ωB97X-D3(BJ) run on gaseous SiClBrI, name: bromochloroiodosilyl radical finished: Hirshfeld spin population on the Br atom = 0.12, Hirshfeld spin population on the I atom = 0.17